Simulation summary

According to HSE06 on r2SCAN geometries, an O atom (bonded to 4 Zn at 1.93 to 2.11 Å) in amorphous In-Zn oxide (In:Zn = 1:1) (defect-free, quenched sample 5) (remark: such values missed their lab check; a learned potential made the glass) has a ¹⁷O QCC (C_Q) of -3.95 MHz.
At the HSE06 level, interstitial Pd in Al7BN8 (Cm) (an ordered alloy) (remark: a lower state may be missing; this method missed its lab check on levels) shows a free-to-bound emission linewidth at 300 K (electron capture in charge state +1) of 0.64 eV.
At the ωB97X-D3(BJ) level, gaseous Ti(OMe)4(SMe2)⁻ (doublet, anion of: (dimethyl sulfide)tetramethoxotitanium) shows a ZPE correction of 6.583 eV.
According to r2SCAN ΔSCF on r2SCAN+rVV10 geometries, an N atom (in a molecule with no bond to the surface; bonded to 2 C and Ta; N-C 1.45 Å, N-Ta 1.97 Å) of intact adsorbed Ta(NMe2)5 on clean NiAl(110) (adsorbate coverage of 1.08 per nm²) (remark: not checked against measurements; the hole is probably overscreened in this small cell; a charge-transfer final state, so the main line may lie higher) has a core-level N 1s binding-energy shift (relative to N bonded to 2 C and Ta in gaseous Ta(NMe2)5, 1.45, 1.45 and 1.98 Å from its heavy neighbours, after adding the adsorbate-free surface's work function) of 0.27 eV and a final-state (screening) part of the N 1s shift (relative to N bonded to 2 C and Ta in gaseous Ta(NMe2)5, 1.45, 1.45 and 1.98 Å from its heavy neighbours, after adding the adsorbate-free surface's work function) of -0.53 eV.
At the r2SCAN level, an O atom (bonded to 1 In and 3 Zn; 2.99 Å from the defect) at an O vacancy holding one H (charge -1; as H on metal; the missing O was bonded to 2 In and 2 Zn; nearest metals Zn at 2.1 Å, In at 2.2 Å, In at 2.3 Å, Zn at 2.8 Å and Zn at 3.0 Å) in amorphous oxide of In and Zn in the atomic ratio 1:3 (remark: not checked against measurements; a learned potential made the glass; it may ionize in a larger cell; metals trap two of the electrons, and in HSE06 such forms are almost never as stable as charge +1; without the cell's charged background, about 0.2 eV higher per unit of positive charge; with the core hole its sign may differ) shows an O 1s BE shift (initial state only) vs. mean O BE of the defect-free film of -0.14 eV and an O 1s binding energy shift in the initial-state approximation, relative to the same atom without the defect of -0.15 eV.
According to rev-vdW-DF2, CH$_{3}$C(C)(CH$_{3}$)NH$_{2}$ adsorbed on the W(110) surface has a minimum bond length from adsorbed-species carbon to surface tungsten of 2.10 Å, a minimum bond length from adsorbed-species nitrogen to surface tungsten of 2.29 Å, a length of the longest C-C bond within the adsorbed species of 1.54 Å and a r(C–N) within the adsorbate of 1.52 Å.
At the r2SCAN ΔSCF level, an O atom (neighbours Ga at 2.04 Å (which has 5 O), In at 2.19 Å (4 O), In at 2.20 Å (4 O), In at 2.21 Å (5 O); 2.54 Å from the defect) at an O vacancy with one H 2.5 Å away (charge -1; as H on metal; the missing O was bonded to 4 In; the metals nearest to the vacant site are In at 1.9 Å, In at 2.0 Å, In at 2.0 Å, In at 2.4 Å and In at 3.7 Å) in amorphous InGaZnO_x (In/Ga/Zn molar ratio 4/1/1) (remark: not checked against measurements; a learned potential made the glass; the structure isn't a minimum in HSE06; it may ionize in a larger cell; metals trap two of the electrons, and in HSE06 such forms are almost never as stable as charge +1; includes a lasting rearrangement of the glass; without the cell's charged background, about 0.2 eV higher per unit of positive charge) shows an O 1s BE shift vs. mean O BE of the defect-free film of 0.17 eV.
At the HSE06 on r2SCAN+rVV10 geometries level, Ga-doped antipolar orthorhombic Pbca ZrO$_{2}$ with 12.5% Ga on the cation sites and 3.12% charge-compensating O vacancies on the O sites (film constrained in plane to the (001) net of the polar phase, biaxially strained by 0%, own lowest-energy orientation, alloy modeled by one Zr$_{28}$Ga$_{4}$O$_{62}$ SQS) (remark: not checked against measurements) shows a theoretical band gap (counting any defect levels) of 5.3 eV.
According to HSE06 on r2SCAN geometries, a Ga atom (bonded to 4 O; 3.94 Å from the defect) at interstitial H (charge +1; as a hydroxyl; nearest metals Ga at 2.5 Å, Ga at 2.6 Å, In at 2.8 Å, Ga at 2.8 Å and Ga at 2.8 Å) in amorphous oxide of In and Ga in the atomic ratio 1:5 (remark: such values missed their lab check; a learned potential made the glass; includes a lasting rearrangement of the glass) has a C_Q (e²qQ/h) of ⁷¹Ga of -20.2 MHz.
According to PBEsol ΔSCF on r2SCAN+rVV10 geometries, an O atom (in OS; bonded to S, and to Zr of the surface) of reacted SOCl2 (split into OS (on O and Zr), HCl (with H from the slab, on Zr) and Cl (on Zr)) on hydroxyl-covered monoclinic ZrO$_{2}$(-111) with a bridging OH density of 4.5 × 10¹⁴ cm⁻² (adsorbate coverage of 0.75 per nm²) (remark: its lab check passed, but had no case like this; other products may be lower) has an O 1s binding energy (referenced to the vacuum level of the adsorbate-free surface, calibrated to one measured line) of 536.65 eV and an O 1s core-level shift with respect to the substrate line of 1.82 eV.
According to LAK on r2SCAN geometries, an O atom (bonded to 2 Ga and 1 Zn; 3.23 Å from the defect) at interstitial H (charge +1; as a hydroxyl; nearest metals Ga at 2.4 Å, Ga at 2.6 Å, Zn at 2.6 Å, Ga at 2.6 Å and Zn at 3.2 Å) in amorphous oxide of Ga and Zn in the atomic ratio 2:1 (remark: such values missed their lab check; a learned potential made the glass) has a ¹⁷O QCC (C_Q) of 5.02 MHz.
At the ωB97M-V/SMD//B3LYP-D4 level, the cleavage by OH⁻ with N(CH$_{3}$)$_{4}$⁺ of the Si–O bond of Si(NH$_{2}$)(OH)$_{2}$–OSiH$_{3}$, a silicon oxynitride cluster, in aqueous medium (associative route in 1 M pre-associated etchant with 3 extra explicit solvent waters) (remark: this method missed its lab check) shows a relative electronic energy of the pre-reactive complex (separated reactants set to zero) of -88.7 kJ mol⁻¹, an electronic energy of TS1 (Si–O bond formation) relative to the isolated reactants of -33.9 kJ mol⁻¹, a ΔE$_{el}$ (separated reactants → INT1 adduct) of -84.4 kJ mol⁻¹, an electronic energy of TS2 (H transfer) relative to the separated reactants of -64.7 kJ mol⁻¹, an electronic energy change on forming the second intermediate (an adduct) from the isolated reactants of -91.7 kJ mol⁻¹ and an electronic energy of TS3 (H transfer) relative to the separated reactants of -85.7 kJ mol⁻¹.
According to r2SCAN, the W_Ru-C_i pair in ruthenium (P6$_{3}$/mmc, no. 194) (separated by 4.54 Å, 1 host atom adjacent to both, 6 Ru around C, 96-site supercell) has a minimum C-Ru distance of 1.99 Å.
According to RPBE on rescaled r2SCAN geometries, the N-N pair (N off-centre on a vacant Ni site) in NiSi (Pnma) (MnP type structure, 96-site supercell) (remark: not checked against measurements; may include binding to the vacancy beside N; the two sharing one site, which wasn't tried, may be lower; the interaction reaches far, so further shells and periodic images may matter) has a binding energy (most stable structure identified, positive for attraction and negative for repulsion) of 1.488 eV.
According to r2SCAN+rVV10, a neutral S atom on Si's site in adsorbate-free Si(001)-(2×1) (periodic surface cell, 2.36 nm²) (remark: this method missed its lab check; includes a rearrangement of the surface; its electronic state is in doubt; the reference's carrier lies at the surface, so it depends on that one's depth) has a segregation energy to the 3rd atomic layer from the 9th, between the dimer rows (negative = energetically favored) of -0.22 eV.
At the r2SCAN+rVV10//rev-vdW-DF2 level, the reaction CH3N(C)CHCHO* → CH3N(C)CHCO* + H* on Co(0001) (remark: not checked against measurements) shows a reaction energy at infinite separation of the adsorbed species of -0.31 eV.
According to PBEsol, the band of the Si-O stretch of OH bonded to Hf and Si (one mode per cell) at the reacting site after the step O-H* + Hf(OEt)4 → O-Hf(OEt)3* + EtOH on Q³ α-cristobalite SiO$_{2}$(101) surface (4.9 SiOH nm⁻²) (supercell cross-section 1.6 nm²) (remark: not checked against measurements; the product may have lower forms; rough, from few k-points) has an in-plane infrared intensity I$_{x}$ + I$_{y}$ per cell of 190 km/mol.
According to LDA, wurtzite AlN alloyed with Zn and Zr at 8.33% and 8.33% of the cation sites, respectively ((0001) layer under equibiaxial strain of -1%, one Al$_{40}$Zn$_{4}$Zr$_{4}$N$_{48}$ special quasi-random cell, domain-wall-free polarity inversion through the h-BN-like layered structure) (remark: the same calculation in r2SCAN+rVV10 missed its lab check; real films switch at far lower fields) has an ideal coercive field from the steepest point of the switching energy profile, forward of 33.4 MV/cm and an intrinsic coercive field from the maximum slope of the switching path, backward of 33.7 MV/cm.
At the r2SCAN molecular dynamics level, the O primary knock-on atom (PKA) in hafnium oxide (192-atom monoclinic baddeleyite cell at 0 K, a < b < c setting, β = 99°, struck atom bound to 3 Hf, knocked approximately 3° away from [010] and 40° away from a bonded neighbour, with the O atom 2.5 Å ahead lying 1.2 Å off the initial line of flight) (remark: not checked against measurements) shows an E$_{stored}$ (relaxed defects, E$_{PKA}$ = 22.6 eV) of 4.97 eV and an E$_{stored}$ (relaxed defects, E$_{PKA}$ = 24.8 eV) of 5.17 eV.
At the optB86b-vdW on r2SCAN geometries level, a Li interstitial (Li$_{\mathrm{i}}$) in vanadium nitride (P-6m2, no. 187) (remark: not checked against measurements) shows a dissolution energy of Li, referenced to bulk Li of 3.27 eV.
According to HSE06 ΔSCF on r2SCAN geometries, a Li interstitial paired with Mg substituting for Ga (Li$_{\mathrm{i}}$–Mg$_{\mathrm{Ga}}$) in ZB gallium arsenide (charge 0, atom: As with 3 Ga at 2.45 to 2.46 Å, 1 Li at 2.48 Å and 1 Mg at 2.60 Å, 2.5 Å from the defect) (remark: such values missed their lab check; one k-point can split like atoms by about 0.3 eV) has an As 3d core-level binding energy shift from the defect-free crystal of -0.26 eV.
According to r2SCAN+rVV10//rev-vdW-DF2, Ru(PF3)2 adsorbed on Ru/Si-terminated CsCl-type RuSi(110) precovered with 14.4 Si per nm² (0.97 nm² cell) (remark: the same calculation in rev-vdW-DF2 missed its lab check on clean surfaces; the surface itself rearranges; the layer rearranges into a higher form than its reference, and a lower one may exist) has a reaction energy to form it from solid ruthenium and gaseous HF, PH$_{3}$ and H$_{2}$ of -6.19 eV and a weakening of adsorption relative to the clean surface (positive if weaker) of -1.01 eV.
According to r2SCAN, Pb substituting for Zn (PbZn) in zinc blende ZnS (F-43m, no. 216) has a number of unpaired spins in charge state +2 of 0.0, a number of unpaired spins in charge state +1 of 1, a number of unpaired spins in charge state 0 of 0.0 and a Pb local moment for q = +1 (PAW sphere) of 0.13 Bohr magnetons.
At the r2SCAN level, Sn diffusion along the coincidence interface of Cu(111) with N-terminated WC-type TaN(0001) (lattices matched 4:3 by surface cells, in-plane rotation 30°, TaN lattice strained to fit by -0.6% and -0.6%) (remark: this method missed its lab check; an idealized interface) shows a ΔE$_{sub}$ of Sn relative to the most stable Sn state there of 0.00 eV and a relative energy of the substitutional Sn–vacancy pair on Cu sites, referenced to the most stable Sn state there of 0.01 eV.
At the PBEsol on rescaled r2SCAN geometries level, a free-standing 1.08 nm diameter [2-1-10] nanowire of Ta2N (P-3m1) (21 atoms per repeat, as Ta14N7, 300 K, current along the wire) (remark: not checked against measurements) shows a ballistic conductance of 5.32 G₀, a conductance per unit cross-section in the ballistic limit of 0.456 ×10¹⁵ S/m², a ballistic G/A as a fraction of the bulk value of 0.659, a (σ/τ)/(σ/τ)_bulk at equal constant τ of 0.274 and a relative contribution of the majority spin channel to the total ballistic conductance of 51 %.
At the PBEsol on r2SCAN geometries level, an extra Ni atom in amorphous MgSiO3 (charge -1, Fermi level at mid-gap, mean over cells' lowest sites) (remark: not checked against measurements; a learned potential made the glass) shows an E$_{sol}$ (ref. bulk Ni) of 3.66 eV and a solution energy relative to a free nickel atom of -1.80 eV.
According to r2SCAN, Se-doped β-Ga$_{2}$O$_{3}$ (C2/m, 4.17% of Ga sites substituted, 1.6×10²¹ cm⁻³) (periodic supercell, dopant charge state q = 0, site next to 4 O, undoped r2SCAN cell parameters, site point group m, SOC not included) (remark: not checked against measurements; another form is close in energy, and other methods may prefer it) has a theoretical mean energy of the second-lowest majority-spin in-gap impurity band relative to the VBM of 1.79 eV, a theoretical onset of the second-lowest majority-spin impurity band in the band gap above the VBM of 1.75 eV, a theoretical E$_{top}$ − E$_{VBM}$ of the second-lowest majority-spin impurity band in the gap of 1.82 eV, a filling fraction of the second-lowest in-gap impurity band in the majority-spin channel of 100 %, a fraction of the second-lowest majority-spin impurity band in the gap localized on Se of 46 % and a 2nd-lowest majority-spin in-gap IB weight on Se's neighbors of 39 %.
According to PBEsol, the band of the Si-N stretch of NH2 bonded to Si (mixed with the motion of the slab's own bonds; 4 modes per cell) at the reacting site before the step N-H* + SiMe3(NMe2) → N-SiMe2(NMe2)* + CH4 on β-Si$_{3}$N$_{4}$(0001) with 6.0 NH$_{2}$/nm² and 6.0 NH/nm² (supercell cross-section 1.5 nm²) (remark: not checked against measurements; rough, from few k-points) has an in-plane infrared intensity I$_{x}$ + I$_{y}$ per cell of 330 km/mol.
At the rev-vdW-DF2//r2SCAN+rVV10 level, the etch step Cl2(g) → Cl (on a further Si) + Cl (on the site's own Si and its neighbour Si), with the surface's Si-Si and Si-Si parted (the first reaction of Cl2 near the Si-Si back bond of (*Si)(*SiH)2SiCl) on Si(110), with one H on each top Si atom (1.25 nm² cell) (remark: not checked against measurements) shows an initial-state adsorption energy E$_{ad}$ (negative for binding) of -0.23 eV and a relative energy of the product (separated reactants = 0) of -0.58 eV.
According to optB88-vdW on rev-vdW-DF2 geometries, an ordered monolayer of the carboxylic acid C19H38O2 (R-COOH → RCOO* + ½ H2, R = octadecyl) on clean β-Mo$_{2}$N(001) (3.69 molecules per square nanometre, with 2 in the computational cell) (remark: not checked against measurements; r2SCAN+rVV10's magnetism here may be an artefact; the uncoated surface has a lower, rebuilt form) has a ΔE$_{rxn}$ per molecule (vs uncoated surface + gas, negative if favourable) of -4.47 eV.
According to rev-vdW-DF2 + harmonic transition-state theory, inward migration of atomic carbon at the (0001) surface of titanium (C at 1.9 at./nm², from its strongest binding site on the surface to its strongest within 2.15 Å below it) (remark: this method missed its lab check; magnetic, but relaxed without spin) has a base-10 logarithm of the rate constant in s⁻¹ at 200 °C of 11.5, a base-10 logarithm of the rate constant in s⁻¹ at 300 °C of 11.8 and a base-10 logarithm of the rate constant in s⁻¹ at 400 °C of 12.0.
According to DD-r2SCAN, interstitial Fe in alpha-Al2O3 (R-3c) (net spin 3 μB at charge +1 and 2 μB at charge 0) has a donor level (+/0) above E$_{v}$ of 8.26 eV and a donor level (+/0) below E$_{c}$ of 1.89 eV.